{"compound": "defect complex of an oxygen vacancy and an added nitrogen atom near the a-Al2O3/a-InGa3Zn2O8 heterointerface", "system": "distance from interface 2 into the amorphous InGa3Zn2O8: 0.8 Å", "method": "TASK", "remark": "one site in one model; shallow levels aren't counted; includes a wider rearrangement of the stack", "stable charge state at the a-InGa3Zn2O8 VBM [e]": 4, "most stable charge state when EF lies at the CBM of a-InGa3Zn2O8 [e]": -1}